Computed values

Task: estimate the GGA-PBE result for AgInS2 (silver indium disulfide) [I-4m2, tetragonal].
Answer: theoretical lowest direct bandgap 2.69 eV
When AgInS2 (chalcopyrite, I-42d) is measured, the band gap is 1.87 eV (direct).

Q: What does r²SCAN give for Li2ZrS3 [C2/m]?
A: The V/N is 18 Å3/atom.

Q: What does GGA-PBE give for K2MnS2 [Ibam]?
A: The net magnetic moment μ is 0.0 μ_B/atom.

Task: estimate the HSE result for Rb2ZrAs2 [Ibam, orthorhombic].
Answer: net magnetic moment μ 0.0 μ_B/atom

Q: What does HSE give for Li12C2O5 [Pmmm]?
A: The theoretical electronic band gap is 4.2 eV.

Q: What does r²SCAN+rVV10 give for FeSeBr7 [Pc, monoclinic]?
A: The formation energy from the elements is -0.4 eV per atom.

Q: What does r²SCAN give for Sr2LuVO6 [Cmc2_1, orthorhombic]?
A: The bulk modulus K is 61 GPa.

Task: estimate the r²SCAN result for RbCrMo2O8 [P-3m1, trigonal].
Answer: net magnetic moment μ 0.0 μ_B/atom